DFT results

r2SCAN+U gives BiMn2OsO8 [Cmmm] a PDOS(EF) of bismuth 6s orbitals per eV per atom of Bi of 0.087, a PDOS(EF) of bismuth 6p orbitals per eV per atom of Bi of 0.017, a PDOS(EF) of manganese 3d orbitals per eV per atom of Mn of 0.40, a PDOS(EF) of osmium 5d orbitals per eV per atom of Os of 0.28 and a PDOS(EF) of oxygen 2p orbitals per eV per atom of O of 0.13.
r2SCAN+rVV10 predicts that NaNb2PS10 [C2/c] has a number of electrons in occupied 4d states per Nb atom of 4.0, a number of electrons in occupied 3p states per P atom of 2.8, a number of electrons in occupied 3p states per S atom of 4.4 and a centroid of the occupied S 3p PDOS (E_VBM = 0) of -3.59 eV.
r2SCAN+rVV10 shifted to the HSE06 gap predicts that K2BaCeS4 [Imma] has a RI (long-wavelength limit) of 2.20, a high-frequency relative permittivity of 4.83, a 589 nm refractive index of 2.51, an optical birefringence (λ → ∞) of 0.176, a birefringence at 589 nm of 0.331 and a direct-transition absorption onset at α = 1 × 10⁴ cm⁻¹ of 2.20 eV.
r2SCAN gives La2CoAl4Ge2 [I4/mmm] a number of electrons in occupied 5d states per La atom of 2.3, a centroid of the occupied La 5d PDOS (EF = 0) of -2.53 eV, a number of electrons in occupied 4f states per La atom of 0.2, a centroid of the occupied La 4f PDOS (EF = 0) of -1.81 eV, a number of electrons in occupied 3d states per Co atom of 8.1 and a centroid of the occupied Co 3d PDOS (EF = 0) of -1.84 eV.
r2SCAN gives BaAu2 [P6/mmm] an ε2^inter(0.5 eV) of 25, an ε2^inter(0.75 eV) of 16, an ε2^inter(1 eV) of 6.4, an ε2^inter(1.25 eV) of 7.0, an ε2^inter(1.5 eV) of 9.0 and an ε2^inter(2 eV) of 16.
r2SCAN gives KAgF4 [I4/mcm] an electric field gradient Vzz at F of 21.4 ×10²¹ V/m² and a F quadrupolar asymmetry parameter ηQ of 0.02.
r2SCAN gives CrRh2Pd [P4/mmm] a PDOS(EF) of chromium 3d orbitals per eV per atom of Cr of 0.59, a PDOS(EF) of rhodium 4d orbitals per eV per atom of Rh of 1.01 and a PDOS(EF) of palladium 4d orbitals per eV per atom of Pd of 0.70.
r2SCAN+rVV10 gives Cs2TlCu2Cl7 [I4/mmm] a bandgap calculated with spin–orbit coupling (SOC) of 0.00 eV.
r2SCAN predicts that Ti6ZnIn5 [Cmmm] has a net magnetic moment μ of 0.12 μB per atom.
r2SCAN predicts that Ag2MgSiS4 [I-4] has an avg. Bader charge (Ag) of 0.44 e, an avg. Bader charge (Mg) of 1.68 e, an avg. Bader charge (Si) of 2.69 e and an avg. Bader charge (S) of -1.31 e.
r2SCAN gives TlCr(SeO4)2 [P-3] a Curie–Weiss temperature of -2.4 K.
r2SCAN gives Mn5GaS8 [F-43m] a gallium site moment of 0.05 μB.
r2SCAN gives Cs2Sb2O5 [P1] a VB1–VB2 splitting of 0.32 eV.
r2SCAN gives Ca2ScRhO6 [P2_1/c] a stiffness matrix element C46 of 1.3 GPa.
r2SCAN+U predicts that NaMnNpBr6 [P-31c] has an avg. Bader charge (Na) of 0.89 e, an avg. Bader charge (Mn) of 1.37 e, an avg. Bader charge (Np) of 2.01 e and an avg. Bader charge (Br) of -0.71 e.
r2SCAN gives Sc6Cu2Ge [Immm] a Cu–Cu nearest-neighbor distance of 2.36 Å, a minimum Sc–Cu interatomic distance of 2.57 Å and a minimum Sc–Ge interatomic distance of 2.82 Å.